Calculated properties

## Sn₂GeO₆ (space group P4₂/mnm, tetragonal)
HSE06 results
calculated least direct gap: 3.02 eV
calculated band gap with spin-orbit coupling: 3.02 eV